Calculations on alpha-Ti with GGA-PBE yield an average DOS within approximately ±0.2 eV of the Fermi level of 1.084 states/eV per atom and an average band velocity magnitude at EF of 2.593 10⁵ m/s. Calculations on purple plague (AuAl2) (on the lattice of AuGa2) with PBE+D3 yield an average DOS within approximately ±0.2 eV of the Fermi level of 0.309 states/eV per atom and an average band velocity magnitude at EF of 10.87 10⁵ m/s. With vdW-DF-cx, we obtain for YPd2Si2 [I4/mmm] an average DOS within approximately ±0.2 eV of the Fermi level of 0.487 states/eV per atom. Calculations on KSnP [P63/mmc] (on the lattice of KZnP) with GGA-PBEsol yield an average DOS within approximately ±0.2 eV of the Fermi level of 0.567 states/eV per atom.